{"formula": "GaAlN₂", "sg": "Cm, No. 8", "case": "silicon at the gallium position (site 1 of 2), 25% Si", "xc": "PBEsol+D3", "calculated max. energy gap near EF [eV]": 3.046, "calculated electronic gap between occupied and empty levels [eV]": 0.000}